Computed values

Compound	Symmetry	Case	Theory	Remark	Result
Hf-Pd-Ag compound Hf2Pd3Ag	P4mm	(110) slab, thickness t = 9.7 Å	mTASK	-	density of states within about 0.2 eV of the Fermi level 0.522 states/eV per atom
Ta-Nb-Mo compound TaNb6Mo2	C2/m	(100) slab, thickness t = 14.6 Å	DFT-PBEsol	-	density of states within about 0.2 eV of the Fermi level 1.079 states/eV per atom
cadmium oxide (CdO)	-	thin film exposing the (110) face, approx. thickness 11 Å, Hg instead of the outermost Cd	MS0	-	density of states within about 0.2 eV of the Fermi level 0.138 states/eV per atom
Ti-Ir-Pd compound Ti3Ir2Pd	P4/mmm	(110) slab, thickness t = 8.1 Å	r²SCAN+SOC	-	density of states within about 0.2 eV of the Fermi level 0.897 states/eV per atom
Pd-Zn-Al compound Pd3Zn2Al2	R-3m	(10-11) slab, thickness t = 10.8 Å	DFT-PBEsol	-	density of states within about 0.2 eV of the Fermi level 0.339 states/eV per atom
Ta3Nb4Mn	P4/mmm	(110) surface, 9.1 Å film	HISS	doubtful: the cells may be in different spin or electronic states, so their differences needn't come from the stated change	density of states within about 0.2 eV of the Fermi level 0.779 states/eV per atom
Sc2ZrAl6	P6/mmm	(10-10) surface, 6.6 Å film	SG4	-	density of states within about 0.2 eV of the Fermi level 0.625 states/eV per atom
Sr-Mg compound Sr4Mg3	I4/mmm	(101) slab, thickness t = 8.1 Å	r²SCAN+D3(BJ)-ATM+SOC	-	density of states within about 0.2 eV of the Fermi level 0.961 states/eV per atom
U3Si	I4/mcm	(101) surface, 7.3 Å film	MS-B86bl	-	density of states within about 0.2 eV of the Fermi level 2.824 states/eV per atom
Zr-Mo-Rh compound Zr6MoRh	I4/mmm	(100) slab, thickness t = 9.3 Å	DFT-r2SCAN	-	density of states within about 0.2 eV of the Fermi level 1.093 states/eV per atom
Fr-Bi compound Fr3Bi	Fm-3m	-	r²SCAN+SOC	doubtful	density of states within about 0.2 eV of the Fermi level 0.240 states/eV per atom
Ca-Pt-Au compound Ca2PtAu	Amm2	(010) slab, thickness t = 5.8 Å	DFT (LDA)	-	density of states within about 0.2 eV of the Fermi level 0.470 states/eV per atom
Hf-Zr-Ag compound HfZr4Ag	P4/mmm	-	OFR2	-	density of states within about 0.2 eV of the Fermi level 1.131 states/eV per atom
yttrium hafnium phosphide (Y2HfP3)	I4/mmm	-	rMS-RPBEl	-	density of states within about 0.2 eV of the Fermi level 0.236 states/eV per atom
WNi3Zn2	P4/mmm	(110) surface, 5.6 Å film	r²SCAN-L	-	density of states within about 0.2 eV of the Fermi level 0.678 states/eV per atom
Nb4W3Mo4	-	(110) film, about 9 Å thick (on the ordered crystal's own axes), with Ta for the outermost W	DFT-r2SCAN	-	density of states within about 0.2 eV of the Fermi level 0.728 states/eV per atom
AuAg8	-	(110) film, about 12 Å thick ({100} on the underlying cubic axes)	DFT (LDA)	-	density of states within about 0.2 eV of the Fermi level 0.308 states/eV per atom
Ir-Sn compound IrSn2	-	thin film exposing the (311) face, approx. thickness 8 Å, Ge instead of the outermost Sn	DFT-PBEsol	-	density of states within about 0.2 eV of the Fermi level 0.609 states/eV per atom
PdAuIn2	-	(110) film, about 12 Å thick	DFT-HSE06	doubtful	density of states within about 0.2 eV of the Fermi level 0.251 states/eV per atom
Ca-Mg-Pt compound Ca2MgPt2	Immm	(100) slab, thickness t = 8.6 Å	DFT-HSE06	doubtful	density of states within about 0.2 eV of the Fermi level 0.356 states/eV per atom
NiAgCu4	P-3m1	(10-10) surface, 9.0 Å film	HISS	-	density of states within about 0.2 eV of the Fermi level 0.219 states/eV per atom; spin polarisation near the Fermi level -3.36 %; largest spin moment on one atom 0.976 μB
Zr-Au-Al compound ZrAuAl2	Cmcm	(100) slab, thickness t = 10.2 Å	DFT-r2SCAN	-	density of states within about 0.2 eV of the Fermi level 0.568 states/eV per atom
TiNb2Ru3	P-3m1	(10-10) surface, 11.4 Å film	HSEsol	-	density of states within about 0.2 eV of the Fermi level 0.542 states/eV per atom
Fe-Rh-Pd-Zn compound FeRhPdZn	F-43m	(110) slab, thickness t = 6.3 Å	HISS	-	density of states within about 0.2 eV of the Fermi level 0.200 states/eV per atom; spin polarisation near the Fermi level 7.32 %; largest spin moment on one atom 3.708 μB
Ta2NbAl2	P4/mbm	(100) surface, 13.9 Å film	DFT-r2SCAN	-	density of states within about 0.2 eV of the Fermi level 0.579 states/eV per atom
Ti-Fe-Ga compound Ti4Fe5Ga	P4/mmm	(101) slab, thickness t = 11.4 Å	DFT-r2SCAN	doubtful	density of states within about 0.2 eV of the Fermi level 0.467 states/eV per atom; spin polarisation near the Fermi level -0.70 %; largest spin moment on one atom 3.035 μB
WMo2Ge4Si2(110) surface	Fmm2	thickness t = 8.0 Å	DFT-PBEsol	-	density of states within about 0.2 eV of the Fermi level 0.508 states/eV per atom
Sc4FeGa	C2/c	(010) surface, 11.5 Å film	DFT-PBEsol	-	density of states within about 0.2 eV of the Fermi level 1.027 states/eV per atom
Fe-Pt-Al compound Fe2Pt3Al	Cmmm	(010) slab, thickness t = 17.5 Å	DFT-r2SCAN	-	density of states within about 0.2 eV of the Fermi level 0.500 states/eV per atom; spin polarisation near the Fermi level -48.38 %; largest spin moment on one atom 3.309 μB
Ni2ZrGe2	P4/nmm	(100) surface, 3.8 Å film	DFT (LDA)	-	density of states within about 0.2 eV of the Fermi level 0.913 states/eV per atom
Fe-Pt-Ni compound Fe4Pt3Ni	P4/mmm	(110) slab, thickness t = 3.8 Å	DFT-HSE06	doubtful: the cells may be in different spin or electronic states, so their differences needn't come from the stated change	density of states within about 0.2 eV of the Fermi level 0.305 states/eV per atom; spin polarisation near the Fermi level -8.51 %; largest spin moment on one atom 3.571 μB
CaMgIn	P-62m	(10-10) surface, 6.9 Å film	DFT-PBEsol	doubtful	density of states within about 0.2 eV of the Fermi level 0.838 states/eV per atom